Cu<sub>3</sub>AgCl<sub>4</sub> (space group P-43m) by LDA (remark: doubtful: it includes the strain energy of another functional's geometry) => energy of mixing from CuCl and AgCl in the F-43m structure 9.238 meV/atom